Calculated properties

Pd4Si3Ge [Pm] / PET-MAD-S 1.6 (machine-learned potential) / bulk modulus 140 GPa
monoclinic titanium nickel silicide (Ti$_{5}$Ni$_{3}$Si$_{8}$) [Pm] / MACE-MPA-0 (machine-learned potential) / bulk modulus 138 GPa
Ga5AlAs5Sb [P3m1] / r2SCAN / bulk modulus 68 GPa
orthorhombic molybdenum tungsten oxide (Mo$_{2}$WO$_{9}$) [Cmmm] / r2SCAN / bulk modulus 182 GPa